Calculated properties

Calculations on an O atom (bonded to 1 Ga and 2 Zn; 3.46 Å from the defect) at interstitial H (charge -1; as a hydroxyl; nearest metals Zn at 2.5 Å, Ga at 2.6 Å, Ga at 2.6 Å, Zn at 2.7 Å and In at 3.0 Å) in amorphous InGaZnO4 (a-InGaZnO4) with HSE06 on r²SCAN geometries (remark: such values missed their lab check; a learned potential made the glass; it may ionize in a larger cell; metals trap two of the electrons, and in HSE06 such forms are almost never as stable as charge +1; includes a lasting rearrangement of the glass; the sign means little, as η is near 1) yield a ¹⁷O quadrupolar coupling constant C_Q of -2.86 MHz.
With rev-vdW-DF2, we obtain for an adlayer of Cp on N/Ti-terminated TiN(100) (1.07 nm² cell) a φ (coverage 0.9 nm⁻²) of 3.63 eV, a mean net charge per adsorbate from Bader analysis, coverage 0.9 per nm² of -0.58 e, a φ (coverage 1.9 nm⁻²) of 3.99 eV, a mean net charge per adsorbate from Bader analysis, coverage 1.9 per nm² of -0.56 e, a φ (coverage 2.8 nm⁻²) of 4.28 eV and a mean net charge per adsorbate from Bader analysis, coverage 2.8 per nm² of -0.55 e.
With r2SCAN, we obtain for hcp-Hf symmetric tilt GB, GB plane (10-14), tilt axis [1-210] (remark: may depend on the cell's size) a r_void,max (void center to nearest nucleus) of 2.47 Å.
With optB88-vdW//r²SCAN+rVV10, we obtain for HfCl4 adsorbed on a full inhibitor layer of ethanol (bound by EtOH + OH* → C2H5O* + H2O; 5.6 per nm²), less one molecule per cell, on Cu2O(100) surface bearing 5.6 bridging OH groups per nm², representing the native oxide of copper (in-plane cell area 1.43 nm²) (remark: not checked against measurements) an adsorption energy of the intact molecule, negative when bound of -0.90 eV.
With ωB97X-D3(BJ), we obtain for gaseous WOF4(AsH3)⁺ (doublet, cation of: (arsine)tetrafluorooxotungsten) a ∠As–W–O of 103 °, a smallest angle subtended at tungsten by two bonded fluorine atoms of 80 °, a widest angle at tungsten between two W–F bonds of 151 °, a smallest F–W–O bond angle of 103 ° and a largest F–W–O bond angle of 106 °.
Calculations on the reaction RhF* → Rh* + F* on Rh(111) with rev-vdW-DF2 (remark: this method missed its lab check) yield an activation energy from the adsorbed reactant of 0.75 eV.
Calculations on a Zn atom (bonded to 4 O; 3.90 Å from the defect) (the higher in shift of 2 such) at an O vacancy holding one H (charge -1; as H on metal; the missing O was bonded to 1 In and 3 Zn; nearest metals Zn at 1.5 Å, Zn at 2.0 Å, Zn at 2.1 Å, In at 2.1 Å and In at 3.5 Å) in amorphous In-Zn mixed oxide with a molar In-to-Zn ratio of 1:3 with r2SCAN (remark: not checked against measurements; a learned potential made the glass; it may ionize in a larger cell; metals trap two of the electrons, and in HSE06 such forms are almost never as stable as charge +1; without the cell's charged background, about 0.2 eV higher per unit of positive charge; with the core hole its sign may differ) yield a ΔEB(Zn 1s, initial state) with respect to the pristine-film Zn average of 0.23 eV and a defect-induced initial-state shift in the Zn 1s binding energy of the same atom of -0.09 eV.
With r²SCAN+rVV10, we obtain for a free-standing (001) film of 6 cation layers cut from polar orthorhombic (Pca21) ZrO2 (polar axis c, 1×2 cell, with 1 × (O²⁻ added on the positive face and O²⁻ taken off on the negative face) per 53 Å² cell) (remark: the same calculation in HSE06 missed its lab check; the k-mesh can miss a band edge) a bulk-based ionization potential (IP) of the positive polar face of 7.39 eV and an E_vac − E_VBM(bulk) at the negative polar surface of 8.00 eV.
Calculations on the reaction Sc(HCOO)2* + HCOOH(g) → Sc(HCOO)3* + H* (on O) at a top Sc atom (originally bonded to 5 O) on bare bixbyite-type Sc2O3(111) (1.67 nm² slab cell) with RPBE//r²SCAN+rVV10 (remark: not checked against measurements; a state may be metastable; the last uptake includes an O atom's return to its site) yield a reaction energy of ligand uptake of -1.11 eV.
Calculations on the asymmetric 52.2° grain boundary (3 -4 0)/(2 -11 10) (Σ75) in CsCl-type OsAl with RPBE (remark: not checked against measurements) yield a grain boundary formation energy of 1.42 J m⁻².
Calculations on the reaction Ru(chd)(CO)3* → Ru(chd)(CO)2* + CO* on Ru(0001) precovered with 3.8 NH per nm² (1.59 nm² cell, chd: 1,3-cyclohexadiene) with harmonic transition-state theory on rev-vdW-DF2 (remark: this method missed its lab check on clean surfaces' barriers; may be too fast, as any rise to the separated fragments isn't counted) yield a log10 kf(200 °C) in s⁻¹ of 12.2, a log10 kf(300 °C) in s⁻¹ of 12.3, a log10 kf(400 °C) in s⁻¹ of 12.4 and a log₁₀ of the reaction probability per gas-surface collision at 300 °C, without blocking by the layer of 0.0.
With HSE06 on r²SCAN+rVV10 geometries, we obtain for antipolar orthorhombic (Pbca) HfO2 with Y on 6.25% of the cation sites and compensating vacancies on 1.56% of the O sites, with the dopants filling adjacent cation planes in turn, normal to the polar phase's b axis (Hf30Y2O63 cell at its equilibrium lattice parameters) (remark: not checked against measurements) a calculated bandgap energy (counting any defect levels) of 5.2 eV.
With r²SCAN+rVV10, we obtain for a surface O atom (bonded to H and Ir, and to Si of the adsorbate; 1.0 Å above the adsorbate-free surface's top heavy atom) beside reacted SiHMe3 (split into C3H9Si (on O) and H (on O)) on O-covered Ir(111) (0.25 ML, fcc sites, 2×2) (θ = 0.98 nm⁻²) (remark: other products may be lower) a d(O–H) of 0.97 Å, a d(O–Ir) of 2.24 Å and a d(O–Si_ads) of 1.71 Å.
With HSE06+rVV10 on r²SCAN+rVV10 geometries, we obtain for one silver atom on an unsupported 1H-WSe2 monolayer with two neighbouring selenium vacancies on the upper side (remark: not checked against measurements) an energy barrier for penetration through the sheet from above, measured from the landing site of 4.60 eV and an activation energy for passing through the sheet from below, starting from the landing site of 2.85 eV.
With transition-state theory on optB88-vdW//r²SCAN+rVV10, we obtain for MoO2Cl2 adsorbed on a full inhibitor layer of trimethoxy(propyl)silane (bound by Si(nPr)(OMe)3 → SiC5H13O2* + CH2O* + ½ H2; 2.0 per nm²), less one molecule per cell, on bare Mo(110) surface (1.54 nm² periodic slab, gas held at 10 Pa) (remark: not checked against measurements; with estimated vibrations) a log10 θeq of the intact molecule at 400 °C, neglecting reactions of 0.0.
Calculations on the reaction NH2(surface) + 1/2 F2(g) → F(surface) + 1/2 N2(g) + H2(g) on AlN(10-10), with one NH2 on each top Al and one H on each top N, after replacing 1.1 NH2 per nm² by F (0.93 nm² slab cell) with HSE06//r²SCAN+rVV10 (remark: not checked against measurements) yield a mean ΔE_rxn from zero up to this coverage of -3.27 eV.
Calculations on the reaction Ir(EtCp)(cod)* → Ir(EtCp)* + cod* on Si-terminated IrSi(011) (axes b < a < c) (cod: 1,5-cyclooctadiene) with optB88-vdW//rev-vdW-DF2 (remark: this method puts whole depositions too far uphill) yield an energy change of the surface reaction, each species adsorbed on its own of -1.71 eV.
With RPBE//rev-vdW-DF2, we obtain for surface decomposition of CH3C(CH)CH* to CH3C(C)CH* + H* on the Si termination of Mo3Si(110) (remark: not checked against measurements) an energy change of the surface reaction, each species adsorbed on its own of 0.46 eV.
Calculations on ZrO2:(Y,Nb) in the polar Pca2₁ phase, on 6.25% and 6.25% of cation sites respectively (Zr28Y2Nb2O64 SQS (one configuration), (001) film strained biaxially by 0%, collective polarization reversal with role reversal of polar and spacer layers) with PBEsol (remark: not checked against measurements) yield a polarisation switching barrier of 33.2 meV per formula unit, an energy difference between the reversed and initial states at fixed dopant positions of -1.5 meV per formula unit and a ½ΔP on switching, c-axis component of 53.9 μC cm⁻².
Calculations on the gas-phase ion-pair formation e⁻ + RhCp(CO)(CNMe) → Rh(CO)(CNMe)⁺ + Cp⁻ + e⁻ (CNMe: methyl isocyanide) with PBE0-D3(BJ)//ωB97X-D3(BJ) (remark: not checked against measurements; a ground state's spin is unsure) yield a 0 K thermochemical threshold energy of 8.61 eV.
Calculations on the gas-phase reaction Cd(OtBu)2 → Cd(OtBu) + OtBu with a collision-limit estimate on CCSD(T)//PBE0-D3(BJ) (remark: not checked against measurements) yield an upper bound on log10(k∞/s⁻¹) at 200 °C of -13.7, an upper bound on log10(k∞/s⁻¹) at 300 °C of -7.9 and an upper bound on log10(k∞/s⁻¹) at 400 °C of -3.7.
Calculations on gaseous OF (name: oxygen monofluoride) with B2GP-PLYP-D3(BJ)//ωB97X-D3(BJ) yield an adiabatic ionisation energy of 12.68 eV and an EA (adiabatic) of 2.21 eV.
With HSE06, we obtain for O vacancy close to the Si(001)/HfO2 interface (bottom Si(001)/a-HfO2 interface #2, 6.6 Å into the a-HfO2, site bonded to 3 Hf) (remark: one site in one model; a metastable level; this method missed its lab check; includes rebonding) a vertical CTL (0 → +1) referenced to the Si VBM of -0.05 eV, a lattice relaxation energy following the vertical 0 → +1 transition of 1.17 eV and a mass-weighted structural difference between the equilibrium geometries in charge states +1 and 0 of 10.3 amu^½ Å.
Calculations on a C substitutional on Mg in Mg1 O1 (1E20 defects/cm3 of charge +2, C relaxes away from the ideal site, phonon scattering by carriers not included) with r²SCAN + T-matrix and Boltzmann transport (remark: this method missed its lab check on dopants that give free carriers) yield a lattice thermal conductivity at room temperature with defect scattering from the mass difference only of 51.5 W/m-K.